First-principles data

When an O atom (bonded to 4 In at 2.14 to 2.29 Å) in amorphous In-Ga-Zn oxide (In:Ga:Zn = 10:1:1) (defect-free, quenched sample 5) is calculated with HSE06 on r2SCAN geometries (remark: such values missed their lab check; a learned potential made the glass; the sign means little, as η is near 1), the quadrupole coupling C_Q of ¹⁷O is 0.99 MHz.